DFT (PBEsol) predicts that CoFeB2 (P21/m) (P21/m order with 40% unlike pairs) has a cell volume per atom of 7.6 Å³/atom.
PET-MAD-S 1.6 (machine-learned potential) predicts that In4Au5AgSb4 (P-1) has a cell volume per atom of 24.2 Å³/atom.
hybrid DFT (HSE06) predicts that WCr4Al (F-43m) has a formation energy of 0.67 eV per atom.
DFT-LDA predicts that RhTa (Pmma) has an average DOS within approximately ±0.4 eV of the Fermi level of 0.827 states/eV per atom.
DFT (r2SCAN) gives C11b NbSi2 a theoretical density of 5.632 g/cm^3, an average nearest-neighbour interatomic distance of 2.680 Å, a cell length a of 3.273 Å, a unit-cell edge length c of 8.206 Å and a d_min(Nb–any atom) of 2.697 Å. As measured, NbSi2 (P6222) has a density of 5.7 g/cm³ (X-ray).
DFT (r2SCAN) predicts that ordered CdHf0.5Zr0.5N2 (P2/m) has a softest optical mode frequency at q = 0 (negative if unstable) of 68.03 1/cm, a direction-averaged optical dielectric constant of 8.717 and an orientationally averaged refractive index in the long-wavelength limit of 2.952.
DFT (PBEsol) predicts that Fe2HfB2 (I4/mmm) has an average DOS within approximately ±0.4 eV of the Fermi level of 0.627 states/eV per atom, a maximum local spin moment of 1.397 Bohr magnetons, a MAE (positive for easy axis) of 0.081 meV/atom, an E_MCA/V (easy axis positive) of 1.291 MJ/m³ and a μ_orb of the most magnetic element of 0.034 Bohr magnetons.
DFT (PBEsol) predicts that Hg2Zn2Cd2S3Se3 (P1) (P1 order with 50% unlike pairs) has an energy relative to the Cm ordering of -0.758 meV/atom.